DFT results

With PBE, we obtain for a neutral In-on-Ga antisite in In3GaPAs3 (#25) (32-atom supercell, elemental reference states) (remark: doubtful: it includes the strain energy of another functional's geometry) a formation energy of 0.4 eV.
With LAK, we obtain for the NaLaO2(110) surface (#141) (10.2-Å-thick slab) a VBM depth below vacuum of 3.7 eV.